{"formula": "Ti3Te2Se", "sg": "R32", "xc": "PET-OMat-S (machine-learned potential)", "atomic volume [Å³ per atom]": 20}
{"formula": "intermetallic W₆NiGa", "sg": "Pm3̄, cubic", "case": "+1.2% biaxial strain parallel to (110)", "xc": "PET-MAD-S 1.6 (machine-learned potential)", "atomic volume [Å³ per atom]": 15}
{"formula": "IrCo6Ni5", "sg": "Cmmm", "xc": "HSE12", "net spin moment [Bohr magnetons per atom]": 1.4}
{"formula": "zinc copper oxide (ZnCu₂O₃)", "sg": "Cmmm, orthorhombic", "xc": "PBEsol", "lowest zone-center optical phonon frequency (negative if imaginary) [1/cm]": -268.3}
{"formula": "intermetallic Co₃Au₃Ag₂", "sg": "Pm, monoclinic", "case": "using the Co₃Au₃In₂ cell parameters", "xc": "PBEsol", "average nearest-neighbor distance [angstrom]": 2.662, "mean bond length between the Ag site and its 12 nearest neighbours [angstrom]": 2.801}
{"formula": "intermetallic Cr₆IrRh", "sg": "Pm3̄, cubic", "xc": "PBEsol", "calculated bandgap [eV]": 0.0}
{"formula": "H4MnBi3NS6", "sg": "R3", "xc": "r²SCAN", "net spin moment [Bohr magnetons per atom]": 0.3}
{"formula": "Cs2KVF7", "sg": "P4/mbm", "xc": "r²SCAN", "calculated band gap on the k-point mesh, which may exceed the true gap (0 if below 0.1 eV) [eV]": 0.78}
{"formula": "TaMoSi2C4", "sg": "P3m1", "case": "at 4 GPa", "xc": "vdW-DF3-opt1", "atomic volume [Å³ per atom]": 12}
{"formula": "Cs₃Rb₂CuBiSb", "sg": "R3m, rhombohedral", "xc": "r²SCAN", "calculated bandgap [eV]": 1.1}
{"formula": "Mn2FeNi2CoAl2", "sg": "P-4m2", "xc": "PET-OMat-S (machine-learned potential)", "atomic volume [Å³ per atom]": 12}
{"formula": "ScZnBi", "sg": "I4/mmm", "xc": "vdW-DF-cx", "density of states within about 0.2 eV of the Fermi energy [states/eV per atom]": 0.785}
{"formula": "MoTaS4", "sg": "P-6m2", "case": "-1.5% uniaxial strain along [0001]", "xc": "r2SCAN+rVV10", "average transverse strain [%]": 0.039}
{"formula": "C₁₄H₁₈Au₂Cl₄N₂", "sg": "C2/m, monoclinic", "case": "(001)-plane biaxial strain: +1.5%, cell clamped out of plane", "xc": "HSE06+D3", "average nearest-neighbor distance [angstrom]": 1.301, "minimum first-shell distance around Cl [angstrom]": 2.285, "longest Cl–X distance (X = first-shell neighbor) [angstrom]": 2.759}
{"formula": "intermetallic Ir₂NiAg₃", "sg": "C2/m, monoclinic", "xc": "PBEsol", "density of states within about 0.2 eV of the Fermi energy [states/eV per atom]": 1.238}
{"formula": "FeCo2B", "sg": "Pnma", "case": "+1% biaxial strain in the (100) plane", "xc": "PBEsol", "atomic volume [Å³ per atom]": 9}
{"formula": "La₂RhPdB₂N₂", "sg": "P4̄m2, tetragonal", "xc": "HSE12", "calculated bandgap [eV]": 0.0}
{"formula": "intermetallic TiPdPt₆", "sg": "C2/m, monoclinic", "xc": "HSE06", "remark": "doubtful: it includes the strain energy of another functional's geometry", "formation energy per atom [eV per atom]": -0.5}
{"formula": "CdSrPBr", "sg": "R3m, rhombohedral", "xc": "PET-OMat-S (machine-learned potential)", "K0 [GPa]": 20}
{"formula": "Cd3Pb2Se3TeS", "sg": "Cm", "xc": "PBEsol", "atomic volume [Å³ per atom]": 32}
{"formula": "Mn2FeAs", "sg": "F-43m", "case": "+1% uniaxial strain along [111]", "xc": "SevenNet-0 (machine-learned potential)", "E_strained − E_unstrained [meV atom⁻¹]": 0.442, "σ (uniaxial, tension positive) [GPa]": 1.198}
{"formula": "wurtzite ZnPo", "case": "+3% biaxial strain parallel to (0001)", "xc": "r²SCAN", "out-of-plane strain ε⊥ for the (0001) orientation [%]": -1.604}
{"formula": "intermetallic YScAu₂Sn₂", "sg": "P3m1, trigonal", "xc": "MS-PBEl", "atomic volume [Å³ per atom]": 22}
{"formula": "LiH3O2", "sg": "C2/m", "case": "+1.5% biaxial strain in the (001) plane, other dimensions held", "xc": "r2SCANh", "calculated bandgap [eV]": 6.4}